First-principles data

Formula	Space group	Case	Method	Result
Ca3EuBi2Sb4	Cm	-	DFT-PBEsol	density of states within about 0.4 eV of the Fermi level 0.972 states/eV per atom; spin polarisation near the Fermi level 58.01 %; largest spin moment on one atom 6.519 μB; energy of mixing from Ca2BiSb2 and Eu2BiSb2 in the Immm structure 0.354 meV/atom
LiZr₃	I4/mmm	-	DFT (r2SCAN)	density of states within about 0.4 eV of the Fermi level 1.037 states/eV per atom
CoPtGeSi	Pmc2₁	Fe-for-Co substitution (FeCo), 1/8 substitution	hybrid DFT (HSE06)	density of states within about 0.4 eV of the Fermi level 0.138 states/eV per atom
Co₂Al₃	I4/mmm	Mn-for-Co substitution (MnCo), 1/10 substitution	hybrid DFT (HSE06)	density of states within about 0.4 eV of the Fermi level 0.194 states/eV per atom; spin polarisation near the Fermi level 23.00 %; net spin moment of the cell 9.721 μB; largest spin moment on one atom 3.517 μB